{"formula": "Sn2Si7C", "sg": "R3m", "case": "(11-20) surface, 5.8 Å film", "xc": "PET-OMAD-S (machine-learned potential)", "surface energy per unit area [J m⁻²]": 1.1}